DFT results

CaGeO3 in R-3c / DD-r2SCANH with spin-orbit coupling / DD-r2SCANH minimum direct gap minus fundamental gap: 0.13 eV
K3TlF4 in I4/mmm / DD-r2SCANH with spin-orbit coupling / DD-r2SCANH minimum direct gap minus fundamental gap: 0.00 eV
caesium silver antimony bromide in P-3m1 / DD-r2SCANH with spin-orbit coupling / DD-r2SCANH minimum direct gap minus fundamental gap: 0.47 eV
BaMgH2F2 in Cmc21 / DD-r2SCANH with spin-orbit coupling / DD-r2SCANH minimum direct gap minus fundamental gap: 0.04 eV
K3AuO in Pm-3m / DD-r2SCANH with spin-orbit coupling / DD-r2SCANH minimum direct gap minus fundamental gap: 0.07 eV
Ca4LaO(BO3)3 in Cm / DD-r2SCANH with spin-orbit coupling / DD-r2SCANH minimum direct gap minus fundamental gap: 0.00 eV
RbSrBiO3 in P3 / DD-r2SCANH with spin-orbit coupling / DD-r2SCANH minimum direct gap minus fundamental gap: 0.24 eV
CsCuO in Cmcm / DD-r2SCANH with spin-orbit coupling / DD-r2SCANH minimum direct gap minus fundamental gap: 0.02 eV
caesium triborate in P41 / DD-r2SCANH with spin-orbit coupling / DD-r2SCANH minimum direct gap minus fundamental gap: 0.00 eV
LaZrTaO6 in P321 / DD-r2SCANH with spin-orbit coupling / DD-r2SCANH minimum direct gap minus fundamental gap: 0.01 eV
wurtzite magnesium telluride / DD-r2SCANH with spin-orbit coupling / DD-r2SCANH minimum direct gap minus fundamental gap: 0.00 eV
Mg3ScO3N in P4/mmm / DD-r2SCANH / DD-r2SCANH minimum direct gap minus fundamental gap: 0.00 eV
MgPdF6 in R-3 / DD-r2SCANH with spin-orbit coupling / DD-r2SCANH minimum direct gap minus fundamental gap: 0.00 eV
silver tetrafluoroaurate in I4/mcm / DD-r2SCANH with spin-orbit coupling / DD-r2SCANH minimum direct gap minus fundamental gap: 0.00 eV
Zn2GaSbO6 in R3 / DD-r2SCANH with spin-orbit coupling / DD-r2SCANH minimum direct gap minus fundamental gap: 0.00 eV
Nb2Se9 in P-1 / DD-r2SCANH with spin-orbit coupling / DD-r2SCANH minimum direct gap minus fundamental gap: 0.04 eV